Calculated properties

At the r2SCAN level, tetragonal Zn₃Se₂Te in I4̄m2, tetragonal (+2% uniaxial strain along [100]) shows a strong-absorption onset (α = 10 μm⁻¹) of 2.975 eV, an optical reflectivity at a wavelength of 589 nm of 23.60 %, a real part of the complex refractive index at 589 nm of 2.877, an optical extinction coefficient at a wavelength of 589 nm of 0.176, a real part of the complex refractive index at 193 nm of 1.815 and an optical extinction coefficient at a wavelength of 193 nm of 2.153.
According to rSCAN, LiH3NI in P21 (remark: doubtful) has a hole effective mass (harmonic mean over directions) of 1.148 m₀.
According to rMS-RPBEl, tetragonal CaIr₂Ga₂ in P4/mbm, tetragonal has a ΔEf of -0.47 eV per atom.
At the evGW@r2SCAN level, triclinic C₁₀H₁₀Cl₂ZnN₆O₂ in P1̄, triclinic shows a calculated energy band gap of 6.09 eV.